compound	space group	case	expt.	functional	remark	result
C2TaZr	R-3m, no. 166	-	-	GGA-PBEsol	-	resistivity–mean free path product in the basal plane 10.76 10⁻¹⁶ Ω m²; ρλ along the c-axis 9.416 10⁻¹⁶ Ω m²
C15b Laves phase Cu4MgSn	-	pressurized to 16 GPa	-	GGA-PBE	-	atomic volume 13.2 Å3/atom
MnO4Sn	Cmmm, no. 65	-	-	r²SCAN	doubtful: it includes the strain energy of another functional's geometry	E_f -1.90 eV per atom
S4SnV	-	two-dimensional (2D) nanosheet	-	GGA-PBEsol	-	nearest-neighbor distance averaged over all atoms 2.402 Å; z_max − z_min of the atomic positions 2.872 Å; length of lattice vector a 3.408 Å; lattice constant b 6.213 Å; average distance from the S site to its 3 nearest neighbors 2.467 Å
S5Se3VW3	P3m1, no. 156	(0001)-plane biaxial strain: +2%	-	rev-vdW-DF2	-	N(E) within ~0.4 eV of E_F 0.190 states/eV per atom; spin polarisation near the Fermi level -19.09 %; maximum local spin moment 0.737 μ_B; E(ε) − E(0) 11.09 meV per atom; average of the two in-plane principal stresses (tension taken as positive) 4.668 GPa
ZnCdSeTe	Pmm2	-1% uniaxial strain along [010]	-	PBE+D4	-	atomic volume 28.6 Å3/atom
C3Ge3Sn2	P3m1, no. 156	-	-	GGA-PBE	-	atomic volume 17.4 Å3/atom
ordered WS1.5Se0.5	-	two-dimensional (2D) nanosheet	-	r²SCAN	doubtful	CBM depth below vacuum 3.70 eV
AuO2	Fmmm, no. 69	(001)-plane biaxial strain: +3%	-	LDA	-	atomic volume 14.5 Å3/atom
AsBa2BiCd2F2	P4mm, no. 99	(001)-plane biaxial strain: -0.5%	-	GGA-PBE	-	theoretical band-gap energy 0.52 eV
Ga2Se3TeTl2	P3m1, no. 156	-	-	r²SCAN+rVV10	doubtful: it includes the strain energy of another functional's geometry	E_f -0.34 eV per atom
rock-salt HfC	Fm-3m	-	density 12.3 g/cm³ (fcc), a = 4.636 Å (powder, X-ray diffraction)	GGA-PBE	-	density ρ 12.51 g/cm³; nearest-neighbor distance averaged over all atoms 2.329 Å; length of lattice vector a 4.659 Å; average distance from the Hf site to its 6 nearest neighbors 2.329 Å